## Ni4MgDy [No. 216]
r²SCAN results
remark: 4f moments left out
maximum local magnetic moment: 0.20 μ_B
μ_0M: 0.09 T
magnitude of the spin polarisation P at the Fermi energy: 37 %
energetic preference for ferromagnetism over the lowest-lying alternative ordering: 5 meV per magnetic atom

## α-titanium nitride iodide [No. 59]
r²SCAN+D4 results
enthalpy of formation: -1.40 eV/atom

## ScAlAs2 [I-42d], (102) surface
HSE06, with the vacuum from r²SCAN+rVV10 results
ionisation energy calculated with HSE06: 5.74 eV
EA (HSE06, most stable surface): 3.82 eV

## MoBi2O6 [No. 41]
r²SCAN results
ρ_calc: 7.99 g/cc
decomposition energy ΔE_d (compound minus competing phases): -22 meV per atom
atomization energy per atom: 4.77 eV/atom
measured: MoBi2O6 (γ'', orthorhombic, metastable): density = 7.85 g/cm³ (X-ray density)

## Sr2Y2RhPd3 [Pmm2]
r²SCAN results
average volume per atom: 24.4 A^3/atom

## Zr4Cu3Ge8 [P-42m]
r²SCAN results
net spin moment: 0.00 μ_B/atom

## NbTl3S4 [No. 217]
HSE results
calculated E_gap: 3.13 eV
measured: band gap = 2.58 eV

## MgRb2Cl4 [No. 139]
r²SCAN+rVV10 results
enthalpy of formation: -2.31 eV/atom

## Th (thorium) [No. 223]
GGA-PBE results
net spin moment: 0.00 μ_B/atom

## PtNbGe [No. 62]
r²SCAN results
enthalpy of formation: -0.58 eV/atom

## MoMg6H12 [No. 148]
HSE results
calculated E_gap: 1.93 eV

## InNa5O4 [No. 59]
the study of doping limits (r²SCAN, against HSE06's band edges) results
p-type doping limit relative to the valence band maximum: 1.74 eV
n-type doping limit below the CBM: -0.92 eV

## crystal of ZnTe with phosphorus doping of 10^17.4 per cm³, thermally annealed at 400 °C following 1000 °C growth at anion share 0.43 under hydrogen at 10^0 bar
VASP (PBEsol with hybrid band edges) results
log10 hole carrier concentration (cm-3): 17.51
common logarithm of the compensating charge per cubic centimetre: 14.6
dopant supersaturation: -0.847 eV

## crystal of BP with beryllium doping of 10^18 per cm³, thermally annealed at 575 °C following 1100 °C growth at anion share 0.35 under hydrogen at 10^−3 bar
HSE (25% exact exchange, 33% in cubic BN) results
acceptor energy level: 0.0820 eV

## BaMgGa2C6 [R3m]
r²SCAN results
enthalpy of formation: -0.13 eV/atom

## Ru2BaB2 [No. 70], (111) slab
r²SCAN results
surface energy per unit area: 1.04 J m-2